* BaPb2SrHF7 in No. 38: PBEsol mixing energy relative to Sr3BaHF7 and Pb3BaHF7 in the Amm2 structure -14.84 meV atom⁻¹